DFT results

Within r²SCAN, TaVNb2W2C6 [Amm2] is found to have an average nearest-neighbor distance around V (CN = 6) of 2.184 Å.